We ran PET-OMat-S (machine-learned potential) on K2CeAg2S4 (No. 12) and found that its E_form is -1.13 eV atom⁻¹.
We ran r²SCAN on In(B) (3-fold site) in alpha-lanthanum metaborate (substituted fraction x = 1/12) (remark: doubtful: the cell isn't fully relaxed) and found that its energy of substitution is 4.18 eV.
When a neutral La vacancy (next to 1 La, 12 Pt and 3 Zn) in La3Pt8Zn (Cm) (36-atom cell) is calculated with HSE12s, the mean density of states in a window of roughly ±0.4 eV centred on E_F is 0.405 states/eV per atom.
We ran r²SCAN on the HfAlC2 (110) surface (No. 123) (11.3 Å thick film) and found that its average nearest-neighbor distance is 2.191 Å, its film thickness t from the outermost nuclear positions is 9.073 Å and its shortest interatomic contact is 2.077 Å.
When a neutral Cl vacancy in Cs2NaBiCl6 (Fm-3m) (30-atom cell, from the pure elements) is calculated with r2SCAN+D4, the energy of formation is 3.25 eV.
We ran SevenNet-0 (machine-learned potential) on TiTaNbMo6 (No. 149) and found that its E_form is -0.22 eV atom⁻¹.
When neutral V(As) (8-fold site) in CsMg4As3 (No. 123) (vs. pure elements, 32 atoms/cell) is calculated with LAK (remark: doubtful: it includes the strain energy of another functional's geometry), the energy of formation is 3.92 eV.
We ran r2SCAN+SOC on the (11-20) surface of AlBiS2 (R-3m) (7.0 Å film) and found that its valence band maximum below the vacuum level is 5.05 eV.